Calculated properties

GaAlN2 in P3m1 | GGA-PBE | V/N 11 Å³/atom
HfZr3Se8 in Pmm2 | HSE06@PBE (remark: doubtful: the step to a band edge, which was taken from another method's bands, may not hold here) | calculated electronic band gap 1.2 eV
SnGe in P6_3mc | GFN1-xTB (tight binding) (remark: without LO-TO splitting) | highest-frequency Γ mode without LO–TO splitting 235 cm^-1
SnSi3 in P-3m1, -1.5% biaxial strain in the (10-10) plane, other dimensions held | PET-OMat-S (machine-learned potential) (remark: without LO-TO splitting) | highest-frequency Γ mode without LO–TO splitting 475 cm^-1
cubic CsPbBr3 in Pm-3m | r²SCAN+rVV10 | calculated electronic band gap 2.1 eV
InB3N4 in P-6m2 | HSE06 hybrid DFT | calculated electronic band gap 0.0 eV
Ba2Pt5Pd5 in Cmmm, -0.75% biaxial strain in the (001) plane | GGA-PBEsol | V/N 19 Å³/atom
Ti4ZrN5 in I4/mmm | DFT-LDA | average DOS within approximately ±0.2 eV of the Fermi level 0.400 states/eV per atom